DFT (r2SCAN) run on InGaZnO4 in a low-density amorphous state at 4.75 g/cm³, In atom (neighbours O at 2.12, 2.17, 2.21, 2.28 and 2.39 Å; H at 1.95 Å; nearest metal Ga at 3.07 Å; 1.95 Å from the defect) at an O vacancy holding two H (charge +1; as two H on metals; the missing O was bonded to 1 In and 3 Zn; nearest metals Zn at 1.8 Å, In at 2.0 Å, Zn at 2.1 Å, Zn at 3.0 Å and Zn at 3.1 Å) (remark: a learned potential made the glass; the structure isn't a minimum in HSE06; this method's Ga and In couplings were 30 to 70% too small in two measured radicals; the isotropic part lacks core polarization; this form is never the stable one in HSE06) finished: Fermi contact term for ¹¹⁵In = 199 MHz, ¹¹⁵In hyperfine coupling tensor principal component (smallest in magnitude) = 187 MHz, middle eigenvalue of the In-115 hyperfine matrix (ordered by magnitude) = 187 MHz, A_max(¹¹⁵In) (hyperfine principal value of largest magnitude) = 223 MHz
HSE06 on r²SCAN geometries run on amorphous In-Ga oxide (In:Ga = 1:5), In atom (neighbours O at 2.06, 2.10, 2.18, 2.20, 2.28 and 2.41 Å; nearest metal Ga at 2.96 Å; 4.02 Å from the defect) at an O vacancy (charge +1; the missing O was bonded to 3 Ga; nearest metals Ga at 1.7 Å, Ga at 1.9 Å, Ga at 2.2 Å, Ga at 3.4 Å and Ga at 3.5 Å) (remark: not checked against measurements; a learned potential made the glass; this method's Ga and In couplings were 30 to 70% too small in two measured radicals; the isotropic part lacks core polarization; this form is never the stable one in HSE06) finished: Fermi contact term for ¹¹⁵In = 65.0 MHz, ¹¹⁵In hyperfine coupling tensor principal component (smallest in magnitude) = 62.1 MHz, middle eigenvalue of the In-115 hyperfine matrix (ordered by magnitude) = 62.2 MHz, A_max(¹¹⁵In) (hyperfine principal value of largest magnitude) = 70.6 MHz
HSE06 on r²SCAN geometries run on indium zinc oxide (amorphous, 5 In per 1 Zn), In atom (neighbours O at 2.10, 2.15, 2.16, 2.16 and 2.19 Å; nearest metal In at 2.93 Å; 2.15 Å from the defect) at an O vacancy (charge +1; the missing O was bonded to 4 In; nearest metals In at 1.9 Å, In at 2.1 Å, In at 2.4 Å, In at 2.9 Å and In at 3.7 Å) (remark: not checked against measurements; a learned potential made the glass; it may ionize in a larger cell; this method's Ga and In couplings were 30 to 70% too small in two measured radicals; the isotropic part lacks core polarization; this form is never the stable one in HSE06) finished: Fermi contact term for ¹¹⁵In = 536 MHz, ¹¹⁵In hyperfine coupling tensor principal component (smallest in magnitude) = 507 MHz, middle eigenvalue of the In-115 hyperfine matrix (ordered by magnitude) = 510 MHz, A_max(¹¹⁵In) (hyperfine principal value of largest magnitude) = 591 MHz
LAK on r²SCAN geometries run on amorphous In-Ga-Zn oxide (In:Ga:Zn = 1:2:1), In atom (neighbours O at 2.10, 2.16, 2.16, 2.16, 2.27 and 2.28 Å; nearest metal Ga at 3.26 Å; 5.2 Å from the defect) at an O vacancy (charge +1; the missing O was bonded to 1 In and 2 Ga; nearest metals Ga at 1.7 Å, In at 2.0 Å, Ga at 2.4 Å, Zn at 2.7 Å and Ga at 3.6 Å) (remark: not checked against measurements; a learned potential made the glass; the isotropic part lacks core polarization; this form is never the stable one in HSE06) finished: Fermi contact term for ¹¹⁵In = 39.9 MHz, ¹¹⁵In hyperfine coupling tensor principal component (smallest in magnitude) = 37.2 MHz, middle eigenvalue of the In-115 hyperfine matrix (ordered by magnitude) = 37.5 MHz, A_max(¹¹⁵In) (hyperfine principal value of largest magnitude) = 44.9 MHz
DFT (r2SCAN) run on indium zinc oxide (amorphous, 1 In per 1 Zn), In atom (neighbours O at 2.13, 2.14, 2.16, 2.20, 2.31 and 2.43 Å; nearest metal Zn at 3.11 Å; 4.53 Å from the defect) at an O vacancy (charge +1; the missing O was bonded to 3 In and 1 Zn; nearest metals In at 2.1 Å, In at 2.5 Å, Zn at 2.6 Å, In at 2.9 Å and Zn at 3.4 Å) (remark: not checked against measurements; a learned potential made the glass; it may ionize in a larger cell; this method's Ga and In couplings were 30 to 70% too small in two measured radicals; the isotropic part lacks core polarization; this form is never the stable one in HSE06) finished: Fermi contact term for ¹¹⁵In = 98.0 MHz, ¹¹⁵In hyperfine coupling tensor principal component (smallest in magnitude) = 95.0 MHz, middle eigenvalue of the In-115 hyperfine matrix (ordered by magnitude) = 96.0 MHz, A_max(¹¹⁵In) (hyperfine principal value of largest magnitude) = 103 MHz
LAK on r²SCAN geometries run on amorphous oxide with a metal composition of In:Ga:Zn = 2:1:1, In atom (neighbours O at 2.08, 2.08, 2.18, 2.18 and 2.55 Å; nearest metal Zn at 3.18 Å; 4.01 Å from the defect) at an O vacancy (charge +1; the missing O was bonded to 3 In and 1 Ga; nearest metals In at 1.9 Å, In at 2.0 Å, Ga at 2.4 Å, In at 2.8 Å and Zn at 3.3 Å) (remark: not checked against measurements; a learned potential made the glass; it may ionize in a larger cell; the isotropic part lacks core polarization; this form is never the stable one in HSE06) finished: Fermi contact term for ¹¹⁵In = 83.0 MHz, ¹¹⁵In hyperfine coupling tensor principal component (smallest in magnitude) = 82.0 MHz, middle eigenvalue of the In-115 hyperfine matrix (ordered by magnitude) = 82.0 MHz, A_max(¹¹⁵In) (hyperfine principal value of largest magnitude) = 86.0 MHz
HSE06 on r²SCAN geometries run on amorphous In-Ga-Zn oxide (In:Ga:Zn = 5:1:3), In atom (neighbours O at 2.06, 2.09, 2.13, 2.19 and 2.34 Å; nearest metal Zn at 3.13 Å; 4.54 Å from the defect) at an O vacancy (charge +1; the missing O was bonded to 2 In and 2 Zn; nearest metals Zn at 2.0 Å, Zn at 2.0 Å, In at 2.5 Å, In at 2.7 Å and Zn at 2.8 Å) (remark: not checked against measurements; a learned potential made the glass; it may ionize in a larger cell; this method's Ga and In couplings were 30 to 70% too small in two measured radicals; the isotropic part lacks core polarization; this form is never the stable one in HSE06) finished: Fermi contact term for ¹¹⁵In = 117 MHz, ¹¹⁵In hyperfine coupling tensor principal component (smallest in magnitude) = 115 MHz, middle eigenvalue of the In-115 hyperfine matrix (ordered by magnitude) = 116 MHz, A_max(¹¹⁵In) (hyperfine principal value of largest magnitude) = 120 MHz
LAK on r²SCAN geometries run on amorphous In-Ga-Zn oxide (In:Ga:Zn = 2:3:1), In atom (neighbours O at 2.14, 2.20, 2.23 and 2.39 Å; nearest metal Zn at 3.21 Å; 1.85 Å from the defect) with the most spin in its sphere at an O vacancy (charge +1; the missing O was bonded to 1 In, 1 Ga and 1 Zn; nearest metals In at 1.9 Å, Zn at 2.3 Å, Ga at 2.6 Å, In at 3.0 Å and In at 3.2 Å) (remark: not checked against measurements; a learned potential made the glass; the isotropic part lacks core polarization; this form is never the stable one in HSE06) finished: Fermi contact term for ¹¹⁵In = 6915 MHz, ¹¹⁵In hyperfine coupling tensor principal component (smallest in magnitude) = 6813 MHz, middle eigenvalue of the In-115 hyperfine matrix (ordered by magnitude) = 6814 MHz, A_max(¹¹⁵In) (hyperfine principal value of largest magnitude) = 7119 MHz
LAK on r²SCAN geometries run on amorphous oxide with a metal composition of In:Ga:Zn = 3:1:1, In atom (neighbours O at 2.10, 2.13, 2.18, 2.18 and 2.21 Å; nearest metal Ga at 3.00 Å; 2.24 Å from the defect) at an O vacancy (charge +1; the missing O was bonded to 4 In; nearest metals In at 2.1 Å, In at 2.2 Å, In at 2.6 Å, In at 2.6 Å and In at 3.7 Å) (remark: not checked against measurements; a learned potential made the glass; it may ionize in a larger cell; the isotropic part lacks core polarization; this form is never the stable one in HSE06) finished: Fermi contact term for ¹¹⁵In = 789 MHz, ¹¹⁵In hyperfine coupling tensor principal component (smallest in magnitude) = 762 MHz, middle eigenvalue of the In-115 hyperfine matrix (ordered by magnitude) = 763 MHz, A_max(¹¹⁵In) (hyperfine principal value of largest magnitude) = 844 MHz
HSE06 on r²SCAN geometries run on amorphous oxide with a metal composition of In:Ga:Zn = 1:3:2, In atom (neighbours O at 2.08, 2.09, 2.13, 2.24 and 2.27 Å; nearest metal Ga at 2.99 Å; 2.59 Å from the defect) at an O vacancy (charge +1; the missing O was bonded to 3 In and 1 Ga; nearest metals Ga at 1.8 Å, In at 2.4 Å, In at 2.5 Å, In at 2.6 Å and Zn at 3.0 Å) (remark: not checked against measurements; a learned potential made the glass; this method's Ga and In couplings were 30 to 70% too small in two measured radicals; the isotropic part lacks core polarization; this form is never the stable one in HSE06) finished: Fermi contact term for ¹¹⁵In = 127 MHz, ¹¹⁵In hyperfine coupling tensor principal component (smallest in magnitude) = 123 MHz, middle eigenvalue of the In-115 hyperfine matrix (ordered by magnitude) = 123 MHz, A_max(¹¹⁵In) (hyperfine principal value of largest magnitude) = 136 MHz